{"formula": "low-cristobalite SiO₂(101) (single-silanol coverage: 4.9 nm⁻²)", "case": "band of the rock of CH3 bonded to C (mixed with the antisymmetric Hf-O stretch of O bonded to C and Hf; the 4th highest in wavenumber of 5 such; one mode per cell) at the reacting site after the step O-H* + Hf(OiPr)4 → O-Hf(OiPr)3* + iPrOH, in-plane cell area of 1.6 nm²", "xc": "rev-vdW-DF2", "remark": "such values missed their lab check in r2SCAN+rVV10; the product may have lower forms", "harmonic wavenumber [cm^-1]": 526}
{"formula": "clean Mo(110) surface", "case": "band of the twist of CH2 bonded to C and three Mo (mixed with the antisymmetric deformation of CH3 bonded to C; rock of CH3 bonded to C; one mode per cell) at the reacting site after the step ZnEt2 → ZnEt* + Et*, in-plane cell area of 1.1 nm²", "xc": "DFT-PBEsol", "remark": "such values missed their lab check in r2SCAN+rVV10; the product may have lower forms", "harmonic wavenumber [cm^-1]": 1110}
{"formula": "ferroelectric orthorhombic hafnium(IV) oxide", "case": "hydrogen–scandium defect pair (Hᵢ–Sc_Hf), charge -2, C1 symmetry, local vibrational mode: the 2nd highest of 3", "xc": "PBEsol at r2SCAN's lattice", "harmonic wavenumber [cm^-1]": 1324}
{"formula": "β-Si₃N₄(0001) surface terminated with 6.0 NH₂ and 6.0 NH per nm²", "case": "band of the antisymmetric N-H stretch of weakly hydrogen-bonded NH2 bonded to Hf and Si (the lower in wavenumber of 2 such; one mode per cell) at the reacting site before the step N-HfCl(NH2)2* + NH3 → N-Hf(NH2)3* + HCl (earlier: HfCl4 binds at N-H and loses Cl as HCl, then NH3 replaces the grafted group's Cl with NH2, releasing HCl (twice)), in-plane cell area of 1.5 nm²", "xc": "r2SCAN+rVV10", "remark": "such values missed their lab check in r2SCAN+rVV10", "harmonic wavenumber [cm^-1]": 3521, "harmonic frequency with H replaced by D [cm^-1]": 2586}
{"formula": "clean Ru(0001) surface", "case": "band of the umbrella of CH3 bonded to C (one mode per cell) at the reacting site before the step Et* → CH2=CH2* + H* (earlier: Et is adsorbed alone), in-plane cell area of 1.0 nm²", "xc": "rev-vdW-DF2", "remark": "such values missed their lab check in r2SCAN+rVV10", "harmonic wavenumber [cm^-1]": 1343}
{"formula": "H-terminated Si(100)-(2×1) (one H per dimer atom)", "case": "band of the C-C stretch of CH3 bonded to C (mixed with the rock of CH3 bonded to C; bend of CH bonded to two C and Ru; the lower in wavenumber of 2 such; one mode per cell) at the reacting site after the step Si-H* + Ru(EtCp)(dmpd) → Si-Ru(EtCp)* + Hdmpd (dmpd = 2,4-dimethylpentadienyl), in-plane cell area of 1.2 nm²", "xc": "rev-vdW-DF2", "remark": "the product may have lower forms", "harmonic wavenumber [cm^-1]": 964}
{"formula": "hexagonal lanthanum sesquioxide", "sg": "P-3m1", "case": "silicon–nitrogen defect pair (Si_La–N_O), charge 0, at a 4-fold site of O, C1 but nearly Cs symmetry, local vibrational mode: the highest of 5, mainly a stretch of Si-N", "xc": "DFT-r2SCAN", "remark": "its lab check passed, but had no case like this", "harmonic wavenumber [cm^-1]": 867, "harmonic frequency with the defect's ²⁸Si replaced by ³⁰Si [cm^-1]": 858, "harmonic vibrational frequency with the defect's ¹⁴N replaced by ¹⁵N [cm^-1]": 849}
{"formula": "amorphous InGaZnO₄ with 6.9 OH/nm²", "case": "band of the bend of OH bonded to Ga and In (the highest in wavenumber of 4 such; one mode per cell) at the reacting site before the step O-H* + O-WF5* → (O)2WF4* + HF (earlier: WF6 binds at O-H and loses F as HF), in-plane cell area of 1.2 nm²", "xc": "rev-vdW-DF2", "remark": "such values missed their lab check in r2SCAN+rVV10; one small patch, and a learned potential made the glass", "harmonic wavenumber [cm^-1]": 1103}
{"formula": "alpha-aluminum(III) oxide", "case": "nitrogen–carbon defect pair (N_O–C_O), charge +2, C1 symmetry, local vibrational mode: the 2nd highest of 2", "xc": "DFT-r2SCAN", "remark": "its lab check passed, but had no case like this; may lie within the host's longitudinal optical band", "harmonic wavenumber [cm^-1]": 899, "harmonic vibrational frequency with the defect's ¹⁴N replaced by ¹⁵N [cm^-1]": 886, "ω_harm (¹²C → ¹³C at the defect's C) [cm^-1]": 893, "¹⁸O-labelled mode wavenumber in the harmonic approximation (label replacing one ¹⁶O at 1.53 Å from the C of the defect) [cm^-1]": 895}
{"formula": "bare Rh(111)", "case": "band of the rock of CH3 bonded to O (2 modes per cell) at the reacting site before the step OMe* → O* + CH3* (earlier: OMe is adsorbed alone), 1.0 nm² cell", "xc": "DFT-PBEsol", "remark": "such values missed their lab check in r2SCAN+rVV10", "intensity-weighted ⟨ν̃_harm⟩ [cm^-1]": 1104}